PZT 50/50 (Pb$_{2}$ZrTiO$_{6}$) in Amm2, #38, (010) facet, 8.0 Å film / MACE-MPA-0 (machine-learned potential) / surface energy γ 0.64 J/m²